Simulation summary

compound & space group & functional & result \\
\hline
rhombohedral antimony triselenide & - & r²SCAN + spin-orbit coupling & spin splitting ΔE_VB 0.00 meV; VB spin-splitting coefficient α 0.00 eV Å; energy separation of the spin-split conduction bands 0.00 meV; spin-splitting coefficient α_CB 0.00 eV Å \\
rubidium palladium phosphide Rb2PdP2 & Cmcm & r²SCAN + spin-orbit coupling & spin splitting ΔE_VB 0.00 meV; VB spin-splitting coefficient α 0.00 eV Å; energy separation of the spin-split conduction bands 0.00 meV; spin-splitting coefficient α_CB 0.00 eV Å \\
cesium bismuth bromide perovskite & - & r²SCAN + spin-orbit coupling & spin splitting ΔE_VB 0.00 meV; VB spin-splitting coefficient α 0.00 eV Å; energy separation of the spin-split conduction bands 0.00 meV; spin-splitting coefficient α_CB 0.00 eV Å \\
Fr2PbF4 & I4/mmm & r²SCAN + spin-orbit coupling & spin splitting ΔE_VB 0.00 meV; VB spin-splitting coefficient α 0.00 eV Å; energy separation of the spin-split conduction bands 0.00 meV; spin-splitting coefficient α_CB 0.00 eV Å \\
TlPCl3 & P-1 & r²SCAN + spin-orbit coupling & spin splitting ΔE_VB 0.00 meV; VB spin-splitting coefficient α 0.00 eV Å; energy separation of the spin-split conduction bands 0.00 meV; spin-splitting coefficient α_CB 0.00 eV Å \\
Cd3GeCl8 & R-3m & r²SCAN + spin-orbit coupling & spin splitting ΔE_VB 0.00 meV; VB spin-splitting coefficient α 0.00 eV Å; energy separation of the spin-split conduction bands 0.00 meV; spin-splitting coefficient α_CB 0.00 eV Å \\
C22H15Cl2O6P & P1 & r²SCAN + spin-orbit coupling & spin splitting ΔE_VB 1 meV; energy separation of the spin-split conduction bands 1 meV \\
Ba(NO2)2·H2O & P6_5 & r²SCAN + spin-orbit coupling & spin splitting ΔE_VB 6 meV; energy separation of the spin-split conduction bands 0.00 meV \\